- rock-salt lithium hydride, substitutional manganese on the lithium site (Mn_Li), site fraction 1/27: PW91 (remark: doubtful: it includes the strain energy of another functional's geometry) substitutional energy 1.78 eV
- rhombohedral ordered AlIn0.5Ga0.5O3 (R3, rhombohedral), substitutional silicon on the gallium site (Si_Ga), site fraction 1/4: SCAN (remark: doubtful: it includes the strain energy of another functional's geometry) substitutional energy 0.30 eV
- tetragonal YB2C2 (P4/mbm, tetragonal), substitutional scandium on the yttrium site (Sc_Y), site fraction 1/8: LDA+SOC substitutional energy 0.54 eV
- monoclinic ordered Al0.5In0.5N (Cm, monoclinic), substitutional phosphorus on the nitrogen site (P_N) (site 3 of 4), site fraction 1/16: PET-OMAD-S (machine-learned potential) substitutional energy 2.15 eV
- Li2Mg (Cmcm), Cd substituting for Mg, 1 in 12: DFT-PBE substitutional energy -0.57 eV
- In5P4As (Cm), S substituting for P (site 3 of 4), 1 in 12: PET-OMat-S (machine-learned potential) substitutional energy -0.41 eV
- monoclinic LaTa3O9 (C2/m, monoclinic), substitutional nitrogen on the oxygen site (N_O) (site 2 of 7), site fraction 1/18: DFT-PBEsol substitutional energy 5.38 eV
- B2 SiRu, substitutional hafnium on the silicon site (Hf_Si), site fraction 1/16: DFT-PBEsol (remark: doubtful: it includes the strain energy of another functional's geometry) substitutional energy 0.06 eV
- Ge2SiN4 (Pm), Sb substituting for Ge (site 2 of 4), 1 in 8: PET-OMat-S (machine-learned potential) substitutional energy 3.40 eV
- tetragonal IrPdGe (P4/nmm, tetragonal), substitutional cobalt on the palladium site (Co_Pd), site fraction 1/8: MACE-MPA-0 (machine-learned potential) substitutional energy 1.07 eV
- trigonal TaWS4 (P-3m1, trigonal), substitutional nitrogen on the sulfur site (N_S) (site 4 of 4), site fraction 1/24: r2SCAN+D3(BJ) substitutional energy 1.34 eV
- CaSb2 (P21/m), Ga substituting for Sb (6-fold site), 1 in 16: DFT-PBEsol substitutional energy 0.43 eV
- rhombohedral Zr2Ti2CN3 (R-3m, rhombohedral), substitutional hydrogen on the nitrogen site (H_N) (next to 3 Ti and 3 Zr), site fraction 1/12: DFT-PBEsol substitutional energy 2.21 eV
- monoclinic ordered Si0.5Ge0.5 (P21/m, monoclinic), substitutional sulfur on the germanium site (S_Ge) (next to 3 Ge and 1 Si), in-plane biaxial strain of -1.2%, (001) orientation (pseudocubic {110}), 1-in-16 substitution: DFT-r2SCAN (remark: doubtful: it includes the strain energy of another functional's geometry) substitutional energy 1.47 eV
- orthorhombic ordered Mg0.5Zn0.5S0.5Se0.5 (Pmm2, orthorhombic), substitutional bromine on the selenium site (Br_Se), site fraction 1/8: DFT-PBE substitutional energy 1.24 eV
- hexagonal ordered Hf0.75Zr0.25NbN2 (P-6m2, hexagonal), substitutional boron on the nitrogen site (B_N) (next to 3 Hf and 3 Nb), site fraction 1/16: r2SCAN+D3(BJ) substitutional energy 2.19 eV